Calculations on a substitutional Zr impurity at the Si site complexed with the Si vacancy in alpha-quartz SiO2 (#154) (total magnetic moment 0 μB for q = 0 and 1 μB for q = -1) with r2SCAN meta-GGA (remark: a lower electronic state was found; such values missed their lab check) yield a reorganisation energy λ for q = 0, starting at the q = -1 equilibrium geometry of 1.59 eV and a reorganisation energy λ for q = -1, starting at the q = 0 equilibrium geometry of 4.33 eV.
With HISS, we obtain for a B antisite on the N site in zinc-blende BN (total magnetic moment 0 μB for q = +4 and 1 μB for q = +3) (remark: one charge is never the lowest (negative U); an unsure charge correction; such values missed their lab check) a reorganisation energy λ for q = +4, starting at the q = +3 equilibrium geometry of 1.89 eV, a Huang–Rhys factor S for relaxation in charge state +4 from the geometry of charge state +3 of 23, a ħΩ (charge +4, +4/+3 configuration coordinate) of 77 meV, a reorganisation energy λ for q = +3, starting at the q = +4 equilibrium geometry of 1.83 eV, a Huang–Rhys factor S for relaxation in charge state +3 from the geometry of charge state +4 of 22 and a ħΩ (charge +3, +4/+3 configuration coordinate) of 79 meV.
Calculations on cubic NbN (#225) ((111) equi-biaxial tensile straining with free Poisson relaxation perpendicular to the plane) with r2SCAN meta-GGA (remark: in r2SCAN the structure is unstable, or nearly so, even before it's strained) yield an out-of-plane strain at 12% biaxial strain of -13.1 %, an out-of-plane strain at 12.9% biaxial strain of -14.5 %, an out-of-plane strain at 14% biaxial strain of -16.4 % and an out-of-plane strain at 16% biaxial strain of -23.9 %.
Calculations on an N atom (bonded to 1 N at 1.65 Å, 2 Si at 1.75 to 1.86 Å and 1 Ga at 2.10 Å; 3.4 Å from the defect's centre; 1.3 Å into the amorphous Si3N4 from the interface at the metal face (0001) of Al0.25Ga0.75N) at an N dangling bond (backed by two Si and one Al) with Se in place of the N (charge +2; 1.4 Å into the amorphous Si3N4 from the interface at the metal face (0001) of Al0.25Ga0.75N) in a stack of Si3N4 on the polar faces of Al0.25Ga0.75N with HSE06 ΔSCF (remark: atoms' shifts narrowly missed their lab check; one small model of the interface; includes a wider rearrangement of the stack; its carriers may lie in a trap of the stack's own; a bond of the stack has broken) yield a change in the same atom's N 1s binding energy on introducing the defect of 3.14 eV.
With r²SCAN+rVV10, we obtain for the etch step (*Ge)2GeH2 + H(g) → (*Ge)GeH3 + *Ge• (H• breaking the Ge-Ge back bond; once the site has reacted with 1 H2) on Ge(100)(2×1) with two H atoms per dimer (one on each Ge) (in-plane cell area of 1.28 nm²) a dipole change Δμ per cell along the outward surface normal (adsorbed-product state minus starting surface) of -0.03 e Å.
With transition-state theory with Eckart tunneling on r²SCAN-D4//ωB97X-D3(BJ), we obtain for the gas-phase ligand exchange Ti(N(CH3)2)4 + BCl3 → Ti(N(CH3)2)3Cl + BCl2N(CH3)2 (remark: not checked against measurements; in ωB97M-V at 300 °C it's limited by collisions, so only an upper bound; overstated, as the saddle lies below the reactants) a log10 k at 100 °C (high-pressure limit, k in cm³ molecule⁻¹ s⁻¹) of -9.6, a log10 k at 200 °C (high-pressure limit, k in cm³ molecule⁻¹ s⁻¹) of -9.5, a log10 k at 300 °C (high-pressure limit, k in cm³ molecule⁻¹ s⁻¹) of -9.5 and a log10 k at 400 °C (high-pressure limit, k in cm³ molecule⁻¹ s⁻¹) of -9.5.
With RPBE on r²SCAN geometries, we obtain for Ge diffusing by the vacancy mechanism in cubic RuSi (#221) (Si-site substitutional–vacancy pair, vacancy also on the Si site) (remark: not checked against measurements; activation energies built on it missed their lab check) an E_m (3D) of 1.76 eV and a peak energy of the highest impurity–vacancy exchange step, measured from the most strongly bound impurity–vacancy pair of 1.71 eV.
Calculations on a Ga atom (bonded to 4 O; 3.61 Å from the defect) at an O vacancy (charge 0; the missing O was bonded to 1 In and 2 Ga; nearest metals Ga at 1.3 Å, Ga at 1.8 Å, In at 2.4 Å, Ga at 3.3 Å and Ga at 3.6 Å) in amorphous In-Ga-O with In:Ga = 1:5 with r2SCAN meta-GGA (remark: such values missed their lab check; a learned potential made the glass) yield a gallium-71 quadrupolar coupling C_Q of 22.6 MHz and an EFG asymmetry parameter η of 0.36.
With r²SCAN+rVV10, we obtain for O3 on fluorinated wurtzite ZnO(0001) (5.6 bridging F/nm²) (non-dissociative adsorption, θ = 0.92 nm⁻²) (remark: the gap nearly closes, so it's sensitive to the cell and method; the slab has an unscreened polarization field; a bond of the surface opens) a ΔE_c,nl on adsorption (nonlocal dispersion term) of -0.21 eV, a change in vibrational zero-point energy (ZPE) due to adsorption of 0.03 eV and a highest-frequency harmonic mode of the adsorbate of 1035 cm-1.
Calculations on a substitutional Os impurity at the Zr site in hexagonal ZrB2 (#191) with RPBE on r²SCAN geometries (remark: not checked against measurements; may not be converged with the cell's size) yield an Os impurity formation energy, referenced to bulk Os and bulk Zr of 4.96 eV.
With G0W0@ωB97X-D3(BJ)//ωB97X-D3(BJ), we obtain for gaseous Ta(CF3)Cl4 (name: tetrachloro(trifluoromethyl)tantalum) (remark: not checked against measurements) a negative of the energy of occupied level 1 relative to vacuum, counted from the highest, degenerate levels grouped of 11.3 eV, a negative of the energy of occupied level 2 relative to vacuum, counted from the highest, degenerate levels grouped of 12.0 eV, a negative of the energy of occupied level 3 relative to vacuum, counted from the highest, degenerate levels grouped of 12.3 eV, a negative of the energy of occupied level 4 relative to vacuum, counted from the highest, degenerate levels grouped of 12.6 eV, a negative of the energy of occupied level 5 relative to vacuum, counted from the highest, degenerate levels grouped of 13.1 eV and a negative of the energy of occupied level 6 relative to vacuum, counted from the highest, degenerate levels grouped of 13.1 eV.
With LAK on r²SCAN geometries, we obtain for an O atom (bonded to 3 Zn; to 4 Zn without the defect; 3.16 Å from the defect) at interstitial H (charge -1; as a hydroxyl; nearest metals Zn at 2.4 Å, Zn at 2.5 Å, Zn at 2.5 Å, Zn at 2.6 Å and Ga at 2.8 Å) in amorphous Ga-Zn oxide (Ga:Zn = 1:5) (remark: such values missed their lab check; a learned potential made the glass; metals trap two of the electrons, and in HSE06 such forms are almost never as stable as charge +1; includes a lasting rearrangement of the glass) a NQCC C_Q for ¹⁷O of 3.26 MHz.
With transition-state theory with Eckart tunneling on ωB97M-V//ωB97X-D3(BJ), we obtain for the gas-phase reaction SiH[N(CH3)2]3 + Si2H6 → SiH2[N(CH3)2]2 + CH3N(CH3)SiH2SiH3 (remark: not checked against measurements) a log10 k at 100 °C (high-pressure limit, k in cm³ molecule⁻¹ s⁻¹) of -29.3, a log10 k at 200 °C (high-pressure limit, k in cm³ molecule⁻¹ s⁻¹) of -26.4, a log10 k at 300 °C (high-pressure limit, k in cm³ molecule⁻¹ s⁻¹) of -24.5 and a log10 k at 400 °C (high-pressure limit, k in cm³ molecule⁻¹ s⁻¹) of -23.1.
With GGA-PBEsol, we obtain for Ru at the coincidence interface of Mo(110) with Ru(0001) (one solute atom per 1.05 nm², matched at 15:16 surface cells, rotated by 24.7°, Ru strained by 3% and 0.9%) (remark: not checked against measurements; an idealized interface, with no sites tried inside the Ru) a segregation energy at the most stable site, relative to a substitutional site in bulk Mo (negative = favorable segregation) of -0.40 eV.
With HSE06 on r²SCAN geometries, we obtain for SrTiO3 in the cubic Pm-3m structure with 4.17% of the O atoms replaced by Cl (2.1×10²¹ cm⁻³) (periodically repeated neutral dopants, lattice constants fixed at the undoped r2SCAN values, no SOC) (remark: this method missed its lab check; forms that distort the whole host were lower) an electron optical effective mass of 0.700 mₑ and an unscreened free-carrier plasma energy of 2.03 eV.
Calculations on *MoBr4 → *MoBr3 + *Br on Mo(110) predosed with hydrogen to 10.7 atoms nm⁻² (A = 1.12 nm²) with harmonic transition-state theory on rev-vdW-DF2 (remark: this method missed its lab check on clean surfaces' barriers; it may split as it lands; may be too fast, as any rise to the separated fragments isn't counted) yield a log₁₀ of the forward rate constant k_f (s⁻¹) at 200 °C of 5.5, a log₁₀ of the forward rate constant k_f (s⁻¹) at 300 °C of 6.7 and a log₁₀ of the forward rate constant k_f (s⁻¹) at 400 °C of 7.5.